Computed values

When cubic MnRuIrGe [F-43m] is calculated with DFT-r2SCAN, the lattice parameter along the a axis is 6.019 Å, the D_calc is 12.82 g/cc, the average nearest-neighbor distance is 2.606 Å and the minimum interatomic distance is 2.606 Å.
We ran MACE-MPA-0 (machine-learned potential) on orthorhombic Ag7PdAl [Imm2] and found that its mean atomic volume is 17.3 Å³ per atom.
We ran DFT-PBEsol on a (11-20) slab of rhombohedral InGaAs2 [R-3m] (7.7 Å film) and found that its workfunction is 4.86 eV.
We ran EAM (force field) on a (100) slab of orthorhombic PdAg3 [Pmmn] (11.6 Å film) and found that its specific surface energy is 1.03 J/m^2.
When silicon on the germanium site (SiGe) in alpha-germanium selenide (1 in 16) is calculated with DFT (LDA) (remark: doubtful: it includes the strain energy of another functional's geometry), the substitution energy is 0.39 eV.
When copper on the zinc site (CuZn) in a sheet of zinc indium selenide (ZnIn2Se4) (1 in 4) is calculated with DFT-r2SCAN (remark: doubtful: the moment doesn't fit the electron count, so bands are partly filled on this k-mesh), the total magnetic moment per cell is 0.760 Bohr magnetons and the highest spin moment of any atom is 0.228 Bohr magnetons.
We ran DFT-r2SCAN on tetragonal La2Sc2Ge2N [I4/mmm] and found that its density of states N(E) averaged over approximately E_F ± 0.4 eV is 0.625 states/eV per atom.
We ran LC-ωPBE on neutral fluorine in an interstitial position (F_i) in tetragonal TiV2MoO10 [P4] (28-atom cell) and found that its calculated energy separation between the highest filled and lowest empty states is 6.428 eV, its total magnetic moment per cell is 1 Bohr magnetons and its highest spin moment of any atom is 0.491 Bohr magnetons.
We ran PBEsol+DMFT on a (110) slab of cubic ScHfIrCo [F-43m] (6.7 Å film) and found that its long-time d-shell moment in the paramagnet (maximum over sites) is 0.408 Bohr magnetons, its largest unscreened (instantaneous) d-shell local moment is 1.507 Bohr magnetons and its mass enhancement m*/m is 1.323.
We ran DFT-r2SCAN on a (001) slab of tetragonal YAgS2 [P-42_1m] (12.2 Å film) and found that its conduction band minimum below the vacuum level is 3.37 eV.
We ran DFT-r2SCAN on the (010) surface of Sr2GaSbP [P21/m] (8.8 Å film) and found that its calculated direct band gap is 0.950 eV.
We ran DFT-HSE06 on Hg substituting for Zn in BaZn2Si2O7 [Cmcm] (8.33% Hg) and found that its lattice parameter along the a axis is 13.03 Å, its lattice constant b is 7.930 Å, its c-axis lattice parameter is 6.651 Å, its mean dopant–neighbour distance over the 4 closest atoms is 2.213 Å and its change in average atomic volume is 1.209 %.